Calculations on an O atom (bonded to 3 Al at 1.78 to 1.88 Å; 5.2 Å into the amorphous Al2O3 from the electrode's outer plane) in a stack of amorphous Al2O3 between W(110) electrodes with LAK ΔSCF on r²SCAN geometries (remark: atoms' shifts narrowly missed their lab check; one small model of the interface; the stack has a lower, rebuilt form; the oxide's binding energies are probably too high) yield a core-level O 1s binding energy (from the Fermi level, calibrated to one measured line) of 532.65 eV. Calculations on an inhibitor layer of butanethiol (bound by BuSH → C4H9S* + ½ H2) on clean Co(0001) surface (1.47 nm² cell) with rev-vdW-DF2//r²SCAN+rVV10 (remark: r2SCAN+rVV10 missed its lab check on layers' densities and losses) yield a reaction energy per added molecule (from 4.1 to 4.8 per nm²) of -1.96 eV, a reaction energy per added molecule (from 4.8 to 5.4 per nm²) of -1.56 eV, a reaction energy per added molecule (from 5.4 to 6.1 per nm²) of -1.62 eV and a reaction energy per added molecule (from 6.1 to 6.8 per nm²) of 1.36 eV. Calculations on the reaction PH3(g) → PH2* + H* (dissociative adsorption) at the two atoms of one dimer (bare Ge and bare Ge) on Ge0.875Sn0.125 (001) 2x1, clean, fully strained to Ge, in-plane strain −1.9% (2.56 nm² cell) with r²SCAN+rVV10 (remark: one random arrangement of the alloy) yield a P-Ge distance at the transition state (a bond that the reaction forms) of 2.35 Å, a H-Ge distance at the transition state (a bond that the reaction forms) of 1.94 Å, a P-H distance at the transition state (a bond that the reaction breaks) of 1.64 Å and a lower bound on the transition state's imaginary frequency of 893 cm-1. Calculations on a surface Ru atom (bonded to H, 6 Al and 4 Ru, and to C of the adsorbate; 0.1 Å above the adsorbate-free surface's top heavy atom) beside intact adsorbed pyridine on pristine RuAl(110) (coverage 1.00 per nm²) with PBEsol ΔSCF on r²SCAN+rVV10 geometries (remark: its lab check passed, but had no case like this; its calibration, in a metal, may not carry over) yield a core-level Ru 3d5/2 binding energy (from the Fermi level, calibrated to one measured line) of 278.80 eV. Calculations on the gas-phase dissociative electron attachment e⁻ + SnCl4(OMe2) → SnCl4⁻ + Me2O with ωB97M-V//ωB97X-D3(BJ) (remark: not checked against measurements) yield a thermochemical threshold energy at 0 K of -2.03 eV. With optB88-vdW//r²SCAN+rVV10, we obtain for the reaction MoOCl4 → MoOCl3* + Cl* at a full inhibitor layer of aniline (bound by aniline → C6H6N* + ½ H2; 2.6 per nm²), less one molecule per cell, on bare Mo(110) (1.54 nm² cell) (remark: not checked against measurements; its electronic state is in doubt) a reaction energy (from the separated reactants to the adsorbed products) of -5.83 eV. Calculations on a substrate-free TiO2 film (tetragonal rutile, P42/mnm) with (100) orientation and 5 layers of cations (bare) with r²SCAN+rVV10 (remark: not checked against measurements; the k-mesh can miss a band edge) yield an ionisation energy (mean of both faces) of 7.94 eV, an electron affinity (mean of both faces) of 5.46 eV and a calculated band gap (counting any surface states) of 2.47 eV. Calculations on the Si vacancy on the Sc/Si-terminated (001) surface of CrB-type ScSi (ideal cut) with r2SCAN (remark: not checked against measurements; may include the magnetism of the slab's underside; uses lower magnetic states in which it wasn't relaxed) yield a Vineyard attempt frequency (along [100]) of 52 THz and a magnitude of the saddle's imaginary frequency (along [100]) of 2.4 THz.